At the HISS level, neutral antisite Zn on the Cd sublattice in monoclinic CdZn3S2Se2 (space group Pm, monoclinic) (32-atom supercell) shows a computed width of the largest electronic gap close to EF of 2.844 eV and a computed E_LUMO − E_HOMO of 2.844 eV.
At the DFT (r2SCAN) level, tetragonal CoIn5(100) surface (space group I4/mcm, tetragonal) (6.9 Å thin film) (remark: doubtful: it includes the strain energy of another functional's geometry) shows a γ_surf of 0.6 J/m2.
At the DFT (r2SCAN) level, Rh substituting for Sn in Au5Sn (space group R32) (25% Rh) shows a lattice constant a of 5.075 Å, a length of lattice vector c of 14.52 Å, an avg. dopant–NN distance (12 neighbors) of 2.885 Å and a per-atom volume change ΔV/V0 of -2.088 %.
According to WC, orthorhombic Ni5SnAs2(001) surface (space group Immm, orthorhombic) (11.1 Å thin film) has a WF of 4.9 eV.
At the DFT (PBEsol) level, Fe7Co (space group Fm-3m) (remark: doubtful) shows an elastic stiffness c44 of 227.2 GPa, a highest spin moment of any atom of 1.584 μB, an alloy formation energy referenced to the Fm-3m phases of iron and cobalt of 4.218 meV atom⁻¹ and a νH of 0.276.
According to hybrid DFT (HSE06), a Si atom occupying a Ga lattice site in orthorhombic La2GaAl5 (space group Amm2, orthorhombic) (1 of 4 replaced) (remark: doubtful) has a substitution energy E_sub of 0.1 eV.
According to DFT (r2SCAN), a Sn atom occupying a Hf lattice site (site 4 of 5) in rhombohedral Hf5TiNbN7 (space group R3m, rhombohedral) (doped with 20% tin) has a lattice constant a of 3.188 Å, a length of lattice vector c of 59.50 Å, an avg. dopant–NN distance (6 neighbors) of 3.022 Å and a per-atom volume change ΔV/V0 of 11.33 %.
According to hybrid DFT (HSE06), rhombohedral Ba4N2HBr(11-20) surface (space group R-3m, rhombohedral) (4.0 Å thin film) has a CBM depth below vacuum of 1.0 eV.
At the DFT (PBEsol) level, a (110)-oriented surface of cubic tellurium (Te) (space group Pm-3m, cubic) (8.9 Å thin film) (remark: doubtful) shows a WF of 4.8 eV. Experiment gives Te (P3121) a work function of 4.7 eV (contact potential).
At the HSE12s level, a neutral vacancy on the O sublattice (site 5 of 5) in a sheet of B2S2O9 (52-atom supercell) (remark: doubtful) shows a CBM depth below vacuum of 2.1 eV.
At the SCAN+rVV10 level, Bi4Se2S (space group C2/m) shows an electronic DOS in a window of about ±0.4 eV centered on the Fermi energy of 0.145 states/eV per atom.
At the r2SCAN0 level, a neutral vacancy on the Te sublattice in trigonal Mo2S3Te (space group P-3m1, trigonal) (36-atom supercell) shows a computed width of the largest electronic gap close to EF of 1.108 eV and a computed E_LUMO − E_HOMO of 1.108 eV.
According to r2SCAN+rVV10, tetragonal BaY2Ag3(110) surface (space group P4/mmm, tetragonal) (5.2 Å thin film) has a WF of 2.8 eV.
At the MACE-MPA-0 (machine-learned potential) level, tetragonal V8Ni (space group I4/mmm, tetragonal) shows a cell volume per atom of 13 A^3/atom.
According to DFT (PBEsol), trigonal SnHgS2 (space group P-3m1, trigonal) has a cell volume per atom of 25 A^3/atom.
At the DFT (r2SCAN) level, tetragonal LaScZn2(110) surface (space group P4/mmm, tetragonal) (4.9 Å thin film) shows a γ_surf of 1.1 J/m2.